Simulation summary

r2SCAN with HSE06's shift run on aluminum lanthanum yttrium oxynitride glass (Al₀.₈₈La₀.₀₆Y₀.₀₆O₀.₉₃N₀.₃₈) (remark: a learned potential made the glass) finished: refractive index at 633 nm = 1.848
r2SCAN+rVV10 run on silicon-carbon glass (34 at.% Si and 66 at.% C, ρ = 2.610 g/cm³) (remark: a learned potential made the glass) finished: Young's modulus = 245 GPa, mean coordination = 3.63, mean bond length = 1.796 Å, formation energy = 0.440 eV/atom, pressure = -1.1 GPa
r2SCAN+rVV10 run on Hf₀.₆₅Mg₀.₁₈Al₀.₁₇Ox glass (remark: a learned potential made the glass) finished: density = 7.854 g/cm³, Young's modulus = 149 GPa, mean coordination of the cations = 5.91, mean bond length = 2.056 Å, formation energy = -3.54 eV/atom
r2SCAN+rVV10 run on In₀.₃₈Zn₀.₃₁Ga₀.₂₄Sn₀.₀₇Ox glass (remark: a learned potential made the glass) finished: density = 6.154 g/cm³, Young's modulus = 108 GPa, mean coordination of the cations = 4.98, mean bond length = 2.048 Å, formation energy = -1.77 eV/atom
DFT-r2SCAN run on amorphous Ta52Si33Nb15 oxide (remark: a learned potential made the glass) finished: static dielectric constant = 12.8
r2SCAN with HSE06's shift run on Hf₀.₅₉Al₀.₃Ta₀.₁₁Ox glass (remark: a learned potential made the glass) finished: calculated Tauc gap = 5.21 eV, refractive index at 633 nm = 2.004
DFT-r2SCAN run on Sn₀.₄Ga₀.₃₆Al₀.₂₄Ox glass (remark: a learned potential made the glass) finished: static dielectric constant = 12.1
r2SCAN with HSE06's shift run on Ta₀.₆₉Zn₀.₃₁Ox glass (remark: a learned potential made the glass) finished: calculated Tauc gap = 4.70 eV, refractive index at 633 nm = 2.084
r2SCAN+rVV10 run on amorphous Si51Ti22Al21B6 oxide (remark: a learned potential made the glass) finished: density = 2.644 g/cm³, Young's modulus = 72.3 GPa, mean coordination of the cations = 4.13, mean bond length = 1.695 Å, formation energy = -3.03 eV/atom
r2SCAN with HSE06's shift run on Si₀.₆₉Al₀.₁₇Zr₀.₁₄Ox glass (remark: a learned potential made the glass) finished: calculated Tauc gap = 5.81 eV, refractive index at 633 nm = 1.572
r2SCAN+rVV10 run on Se₀.₇₈As₀.₁₅Ge₀.₀₇ glass (remark: a learned potential made the glass) finished: density = 4.244 g/cm³, Young's modulus = 14.0 GPa, mean coordination = 2.29, mean bond length = 2.392 Å, formation energy = -0.0183 eV/atom
r2SCAN with HSE06's shift run on amorphous Y39Hf31Zr30 oxide (remark: a learned potential made the glass) finished: calculated Tauc gap = 5.39 eV, refractive index at 633 nm = 2.083